We ran r2SCAN+rVV10 on the orthorhombic CrMnSb2O8(100) surface (Cmmm, #65) (slab thickness = 9.6 Å) (remark: not the ground state) and found that its N(E) within ~0.2 eV of EF is 0.273 states/eV per atom, its spin polarization P close to the Fermi level is 63.79 % and its maximum spin magnetic moment on a single atom is 3.545 μB.
We ran HISS on a (11-20) thin film of iridium monoboride (roughly 14 Å in thickness, outermost Ir sites occupied by Rh) and found that its N(E) within ~0.2 eV of EF is 0.273 states/eV per atom.
When the hexagonal BaTlSb(10-10) surface (P63mc, #186) (slab thickness = 12.6 Å) is calculated with r2SCAN+SOC (remark: doubtful: it includes the strain energy of another functional's geometry), the surface energy is 0.67 J m-2.
When a Zr substitutional on Pt (site 2 of 2) in TiAl3-type VPt3 (1 in every 27 substituted) is calculated with PET-OMat-S (machine-learned potential), the substitutional energy is -1.08 eV.
When the (100) surface of HfTaAu (P4/nmm) (5.1 Å film) is calculated with optB88-vdW (remark: doubtful: it includes the strain energy of another functional's geometry), the surface energy is 2.26 J m-2.
We ran r²SCAN on a P substitutional on Se in chalcopyrite silver aluminum selenide (1 in every 16 substituted) and found that its M_tot per cell is 1 μB and its maximum spin magnetic moment on a single atom is 0.299 μB.
When Ni substituting for Pd (10-fold site) in CaPd12 (P6/mmm) (1 in 36) is calculated with GAM (remark: doubtful), the M_tot per cell is 5.252 μB.
When La4Y6Pd3Pt (P1) is calculated with PET-OMat-S (machine-learned potential), the formation energy is -0.58 eV/atom.